## monoclinic Mn₇FeB₈ (space group #8)
r2SCAN results
remark: doubtful: it includes the strain energy of another functional's geometry
energy of mixing from MnB and FeB in the Pnma structure: -12.13 meV/atom

## orthorhombic MnFeB₂ (space group #26)
OFR2 results
remark: doubtful: it includes the strain energy of another functional's geometry
energy of mixing from MnB and FeB in the Pnma structure: -9.790 meV/atom